Calculated properties

[DFT-r2SCAN] manganese platinum fluoride (MnPtF6) (R-3), +3% uniaxial deformation along [11-20], cell otherwise fixed: net spin moment = 0.00 μB per atom
[DFT-r2SCAN] Sc3ZrTi2Co6 (Cmmm) (remark: doubtful: two programs disagree under PBEsol): net spin moment = 0.29 μB per atom
[PBEsol+SOC] InFeNAs (R3m): net spin moment = 0.25 μB per atom
[MS1] rhombohedral PrNiO3: net spin moment = 0.60 μB per atom
[DFT (LDA)] niobium cobalt silicide (NbCoSi) (F-43m), keeping the VCoSi lattice: net spin moment = 0.00 μB per atom
[DFT-r2SCAN] calcium iron silver oxide (Ca2FeAgO6) (R-3): net spin moment = 0.38 μB per atom
[DFT (LDA)] thallium manganese tin selenide (Tl2MnSnSe4) (I-42m), keeping the Tl2MnSnTe4 lattice: net spin moment = 0.00 μB per atom
[AM05] cobalt silicide (Co4Si) (I4/m), -1.5% [001] uniaxial strain: net spin moment = 0.91 μB per atom
[DFT (LDA)] cesium vanadium fluoride (Cs2VF4) (I4/mmm): net spin moment = 0.00 μB per atom
[r2SCAN+rVV10] B2 TiCo (Pm-3m): net spin moment = 0.43 μB per atom
[DFT-HSE06] intermetallic BaMn2Bi2 (I4/mmm), pressurized to 1 GPa: net spin moment = 0.00 μB per atom
[DFT-PBEsol] intermetallic MnPd2Pb (Fm-3m): net spin moment = 1.06 μB per atom
[DFT-HSE06] intermetallic RuCo3Ni2 (P3m1): net spin moment = 1.51 μB per atom
[r2SCAN+rVV10] CsCl-type cobalt monosilicide: net spin moment = 0.46 μB per atom
[DFT-PBEsol] CdNiC2O6 (R-3): net spin moment = 0.20 μB per atom
[DFT-HSE06] cobalt manganese antimonide (Co2MnSb) (Fm-3m), keeping the Co2MnGa lattice: net spin moment = 1.51 μB per atom